First-principles data

formula & symmetry & theory & result \\
\hline
AgO$_5$PbPu & No. 15 & r2SCAN+U & Bader volume averaged over Ag sites 20.6 Å^3; Bader volume averaged over Pb sites 23.6 Å^3; Bader volume averaged over Pu sites 13.3 Å^3; Bader volume averaged over O sites 14.8 Å^3 \\
C$_6$H$_6$BFO$_2$ & No. 14 & r2SCAN+rVV10 & Bader volume averaged over C sites 11.0 Å^3; Bader volume averaged over H sites 4.7 Å^3; Bader volume averaged over B sites 2.0 Å^3; Bader volume averaged over O sites 17.7 Å^3; Bader volume averaged over F sites 14.5 Å^3 \\
C$_{13}$H$_9$I$_4$N & No. 2 & r2SCAN+rVV10 & Bader volume averaged over C sites 10.5 Å^3; Bader volume averaged over H sites 6.2 Å^3; Bader volume averaged over N sites 11.1 Å^3; Bader volume averaged over I sites 47.2 Å^3 \\
IrSi$_3$Y$_4$ & No. 25 & DFT-r2SCAN & Bader volume averaged over Y sites 16.6 Å^3; Bader volume averaged over Ir sites 31.6 Å^3; Bader volume averaged over Si sites 25.8 Å^3 \\
GaP$_3$Se$_4$Y$_8$ & No. 166 & DFT-r2SCAN & Bader volume averaged over Y sites 15.8 Å^3; Bader volume averaged over Ga sites 32.8 Å^3; Bader volume averaged over P sites 31.2 Å^3; Bader volume averaged over Se sites 32.5 Å^3 \\
CoFeScZr & No. 99 & DFT-r2SCAN & Bader volume averaged over Sc sites 11.0 Å^3; Bader volume averaged over Zr sites 14.2 Å^3; Bader volume averaged over Fe sites 19.1 Å^3; Bader volume averaged over Co sites 19.5 Å^3 \\
Ru2GeSi & P4/mmm & DFT-r2SCAN & Bader volume averaged over Ru sites 15.1 Å^3; Bader volume averaged over Ge sites 11.8 Å^3; Bader volume averaged over Si sites 9.9 Å^3 \\
Rh$_5$Ti$_6$V & No. 71 & DFT-r2SCAN & Bader volume averaged over Ti sites 9.9 Å^3; Bader volume averaged over V sites 14.1 Å^3; Bader volume averaged over Rh sites 20.4 Å^3 \\
Hf4FeCo2 & R-3m & DFT-r2SCAN & Bader volume averaged over Hf sites 15.6 Å^3; Bader volume averaged over Fe sites 16.6 Å^3; Bader volume averaged over Co sites 20.6 Å^3 \\
PRuV & No. 11 & DFT-r2SCAN & Bader volume averaged over V sites 10.0 Å^3; Bader volume averaged over Ru sites 15.1 Å^3; Bader volume averaged over P sites 14.7 Å^3 \\
Na$_2$O$_{10}$Te$_2$U & No. 12 & DFT-r2SCAN & Bader volume averaged over Na sites 9.0 Å^3; Bader volume averaged over U sites 14.1 Å^3; Bader volume averaged over Te sites 9.1 Å^3; Bader volume averaged over O sites 15.9 Å^3 \\
Cu$_3$Pd$_4$Zn$_2$ & No. 164 & DFT-r2SCAN & Bader volume averaged over Pd sites 16.0 Å^3; Bader volume averaged over Cu sites 11.5 Å^3; Bader volume averaged over Zn sites 10.9 Å^3 \\
F$_6$FeGe$_2$ & No. 15 & r2SCAN+U+rVV10 & Bader volume averaged over Fe sites 10.0 Å^3; Bader volume averaged over Ge sites 16.3 Å^3; Bader volume averaged over F sites 14.3 Å^3 \\
CaCu$_9$Sn$_4$ & No. 140 & DFT-r2SCAN & Bader volume averaged over Ca sites 15.3 Å^3; Bader volume averaged over Cu sites 14.1 Å^3; Bader volume averaged over Sn sites 21.3 Å^3 \\
AgCl$_4$Cu$_2$Rb & No. 23 & r2SCAN+rVV10 & Bader volume averaged over Rb sites 25.8 Å^3; Bader volume averaged over Ag sites 21.9 Å^3; Bader volume averaged over Cu sites 17.0 Å^3; Bader volume averaged over Cl sites 28.4 Å^3 \\
GeMg$_2$SiSr & No. 107 & DFT-r2SCAN & Bader volume averaged over Sr sites 20.4 Å^3; Bader volume averaged over Mg sites 7.2 Å^3; Bader volume averaged over Ge sites 40.0 Å^3; Bader volume averaged over Si sites 39.8 Å^3 \\
InMg$_3$Pd$_4$ & No. 139 & DFT-r2SCAN & Bader volume averaged over Mg sites 5.6 Å^3; Bader volume averaged over Pd sites 23.9 Å^3; Bader volume averaged over In sites 17.0 Å^3 \\
NiPt$_6$Rh$_2$ & No. 12 & DFT-r2SCAN & Bader volume averaged over Ni sites 10.0 Å^3; Bader volume averaged over Rh sites 13.5 Å^3; Bader volume averaged over Pt sites 15.7 Å^3 \\
Ga$_3$Hf$_2$Ru & No. 194 & DFT-r2SCAN & Bader volume averaged over Hf sites 15.5 Å^3; Bader volume averaged over Ru sites 20.4 Å^3; Bader volume averaged over Ga sites 15.5 Å^3 \\
AcCu$_2$H$_6$K & No. 15 & DFT-r2SCAN & Bader volume averaged over K sites 22.1 Å^3; Bader volume averaged over Ac sites 26.0 Å^3; Bader volume averaged over Cu sites 16.2 Å^3; Bader volume averaged over H sites 11.1 Å^3 \\
K$_3$MoO$_8$P$_2$ & No. 164 & r2SCAN+U & Bader volume averaged over K sites 18.4 Å^3; Bader volume averaged over Mo sites 12.4 Å^3; Bader volume averaged over P sites 2.7 Å^3; Bader volume averaged over O sites 15.4 Å^3 \\
CrLi$_4$O$_{12}$Po$_3$ & No. 3 & DFT-r2SCAN & Bader volume averaged over Li sites 3.3 Å^3; Bader volume averaged over Cr sites 6.8 Å^3; Bader volume averaged over Po sites 13.5 Å^3; Bader volume averaged over O sites 14.7 Å^3 \\
CCo$_4$Mn$_2$Zn$_2$ & No. 139 & DFT-r2SCAN & Bader volume averaged over Mn sites 10.4 Å^3; Bader volume averaged over Co sites 11.6 Å^3; Bader volume averaged over Zn sites 12.4 Å^3; Bader volume averaged over C sites 8.6 Å^3 \\
Cu$_3$Rh & No. 12 & DFT-r2SCAN & Bader volume averaged over Rh sites 15.2 Å^3; Bader volume averaged over Cu sites 11.2 Å^3 \\
gamma-YDS & - & DFT-r2SCAN & Bader volume averaged over Y sites 12.9 Å^3; Bader volume averaged over Si sites 2.8 Å^3; Bader volume averaged over O sites 15.8 Å^3 \\
K$_2$O$_{12}$Pu$_3$Tl & No. 166 & r2SCAN+U & Bader volume averaged over K sites 23.1 Å^3; Bader volume averaged over Tl sites 25.8 Å^3; Bader volume averaged over Pu sites 13.1 Å^3; Bader volume averaged over O sites 16.3 Å^3 \\
Cs2LaGaCl6 & Fm-3m & r2SCAN+rVV10 & Bader volume averaged over Cs sites 43.3 Å^3; Bader volume averaged over La sites 20.1 Å^3; Bader volume averaged over Ga sites 20.7 Å^3; Bader volume averaged over Cl sites 36.7 Å^3 \\
CaO$_4$Pt$_2$ & No. 131 & DFT-r2SCAN & Bader volume averaged over Ca sites 11.1 Å^3; Bader volume averaged over Pt sites 15.0 Å^3; Bader volume averaged over O sites 12.6 Å^3 \\
C$_{16}$H$_{16}$N$_2$O$_2$Pd & No. 14 & r2SCAN+rVV10 & Bader volume averaged over N sites 12.2 Å^3; Bader volume averaged over H sites 6.3 Å^3; Bader volume averaged over Pd sites 18.7 Å^3; Bader volume averaged over C sites 9.8 Å^3; Bader volume averaged over O sites 14.6 Å^3 \\
GeSc$_3$Se$_2$ & No. 71 & DFT-r2SCAN & Bader volume averaged over Sc sites 11.4 Å^3; Bader volume averaged over Ge sites 30.7 Å^3; Bader volume averaged over Se sites 29.4 Å^3 \\
BeCl$_5$CsPb & No. 15 & r2SCAN+rVV10 & Bader volume averaged over Cs sites 38.8 Å^3; Bader volume averaged over Pb sites 24.8 Å^3; Bader volume averaged over Be sites 1.9 Å^3; Bader volume averaged over Cl sites 34.4 Å^3 \\
Au$_4$Cu$_{15}$Ge & No. 123 & DFT-r2SCAN & Bader volume averaged over Cu sites 11.4 Å^3; Bader volume averaged over Au sites 18.1 Å^3; Bader volume averaged over Ge sites 14.8 Å^3 \\